Simulation summary

r2SCAN+rVV10 predicts that an isolated slab with 5 metal-atom layers built from bulk P21/c ZrO₂ in the (1̄11) orientation (H₂O adsorbed on both faces, 6 per 44 Å² on each) (remark: not checked against measurements) has a surface stress along the cell's 6.76 Å edge (positive if tensile) of 0.95 N/m, a surface stress perpendicular to the cell's 6.76 Å edge (positive if tensile) of 1.26 N/m and a magnitude of the shear surface stress along the cell's 6.76 Å edge of 0.04 N/m.